{"compound": "RuYGe2", "space_group": "P2_1/m, no. 11", "method": "r2SCAN meta-GGA", "cell volume per atom [Å³ per atom]": 19.3}
{"compound": "Al3Rh2FeZr2Hf", "space_group": "Amm2, no. 38", "method": "r2SCAN meta-GGA", "cell volume per atom [Å³ per atom]": 16.7}
{"compound": "TaHf2Ca3N6", "space_group": "C2/m, no. 12", "method": "r2SCAN meta-GGA", "cell volume per atom [Å³ per atom]": 12.6}
{"compound": "GaRu3Ta2", "space_group": "P4/mmm, no. 123", "method": "r2SCAN meta-GGA", "cell volume per atom [Å³ per atom]": 15.0}